DFT results

We ran HSE06 on r2SCAN+rVV10 geometries on Pca2_1 ZrO2:(La,Ge) with 12.5% La and 6.25% Ge on the cation sublattice and 3.12% charge-compensating V_O on the O sublattice (0 GPa, Zr26La4Ge2O62 quasirandom supercell, single configuration) (remark: not checked against measurements; the polar phase is strongly distorted; a more distorted form of the stress-free polar phase is lower) and found that its computed bandgap energy (counting any defect levels) is 5.0 eV. We ran ωB97M-V//r2SCAN+rVV10 on the reaction Ti(CF3COO)4* + 4 H* (on O) → Ti vacancy holding 4 H + Ti(CF3COO)4(g) at a top Ti atom (originally bonded to 5 O) on bare rutile-phase TiO2(110) slab (cell area 1.15 nm²) (remark: not checked against measurements; a state may be metastable; crowded by its periodic images; sensitive to the slab's thickness) and found that its energy required for desorption of the etch product is 4.33 eV. When 3C-SiC (F-43m) with As on 6.25% of the C sites (3.0×10²¹ cm⁻³) (periodic array of neutral dopants, at the undoped r2SCAN lattice, no spin-orbit coupling) is calculated with LAK on r2SCAN geometries (remark: not checked against measurements), the EF − E_CBM of the pure host at equal electron concentration with a homogeneous compensating background charge is 0.952 eV. We ran r²SCAN on an In atom (bonded to 5 O; 3.64 Å from the defect) at an O vacancy holding one H (charge +1; as H on metal; the missing O was bonded to 1 In, 1 Ga and 2 Zn; nearest metals Ga at 1.9 Å, In at 2.2 Å, Zn at 2.3 Å, Zn at 2.5 Å and Zn at 3.6 Å) in a-InGaZnO4 (cooling rate 270 K/ps) (remark: not checked against measurements; a learned potential made the glass; includes a lasting rearrangement of the glass; without the cell's charged background, about 0.2 eV higher per unit of positive charge; with the core hole its sign may differ) and found that its In 1s XPS binding energy shift (initial-state approximation) referenced to the mean of all In sites in the defect-free film is 0.15 eV and its In 1s binding energy shift without final-state effects, relative to the same atom in the absence of the defect is 0.09 eV.